[DFT-PBEsol] Ruddlesden-Popper Sr₃Ti₂O₇ with 1 La_Sr + 1 Na_Sr in a supercell of 2 formula units, lowest arrangement found, stress-free, space group P1, the ideal Ruddlesden-Popper cell's axes a ≤ b, single domain at 0 K and fixed strain (remark: the same calculation in r2SCAN+rVV10 missed its lab check; the cell is polar, so this may be a frozen ferroelectric's response): mean static permittivity = 90.3, static permittivity along a = 126, static permittivity along b = 123, static permittivity along c = 22.1
[RPBE at r2SCAN's lattice] quartz (SiO₂) (P3₂21, No. 154), defect pair of C at the O position and P at the Si position, charge state +1, C1 symmetry: mean distance from P to 3 O neighbours (for the defect's P) = 1.558 Å, bond length C-P (at the defect) = 1.716 Å
[PBEsol ΔSCF on r2SCAN+rVV10 geometries] bare (111)-oriented rhodium surface, C atom (bonded to 3 H and C; one of 2 alike) of intact adsorbed iPrOH, coverage 1.01 × 10¹⁴ cm⁻²: core-level C 1s binding energy (from the Fermi level, calibrated to one measured line) = 284.38 eV
[DFT-r2SCAN] amorphous In-Ga-Zn-O (In:Ga:Zn = 1:1:2), In atom (bonded to 5 O; 3.08 Å from the defect) at interstitial H (charge -1; as H on metal; nearest metals Ga at 1.7 Å, In at 1.9 Å, Zn at 2.7 Å, In at 3.1 Å and Zn at 3.2 Å) (remark: such values missed their lab check, which had only other elements; a learned potential made the glass; usually not the lowest form at this charge): quadrupole coupling C_Q of ¹¹⁵In = -190 MHz, field-gradient asymmetry η = 0.20
[DFT-r2SCAN] zinc-blende SiGe (F-43m, No. 216), N at the Si position, ordered alloy, ground-state structure in each charge state (remark: not checked against measurements): isotropic principal value of the elastic dipole (positive if it expands the crystal) (charge +1, Fermi level at the valence band top) = -10.6 eV
[r2SCAN-D4//ωB97X-D3(BJ)] gaseous Ir(thd), name: (2,2,6,6-tetramethyl-3,5-heptanedionato)iridium (remark: not checked against measurements; a ground state's spin is unsure; lacks the spin-orbit correction): anion vertical detachment energy = 1.32 eV
[DFT-r2SCAN] O interstitial in amorphous In-Ga-O (In:Ga = 1:2), site with a peroxide configuration at q = 0, O–Ga = 1.95 Å and O–In = 2.18 Å on one O, O–In = 2.14 and 2.15 Å on the other (remark: a learned potential made the glass; not checked against measurements, and a related check on crystals missed; a single hole may be bound too weakly; one site in one model; includes a lasting rearrangement of the glass): transition level below conduction band (0/-1) = 0.40 eV, transition level below conduction band (-1/-2) = 1.32 eV, transition level above valence band (0/-1) = 1.59 eV, transition level above valence band (-1/-2) = 0.67 eV
[DFT-PBEsol] β-Si₃N₄(0001) with 6.0 NH₂/nm² and 6.0 NH/nm², band of the skeletal bend at N bonded to two C and Si (mixed with the skeletal bend at Si bonded to C and three N; one mode per cell) at the reacting site after the step N-H* + SiMe2(NMe2)2 → N-SiMe(NMe2)2* + CH4, cell area 1.5 nm² (remark: such values missed their lab check in r2SCAN+rVV10; the product may have lower forms): harmonic wavenumber = 330 cm-1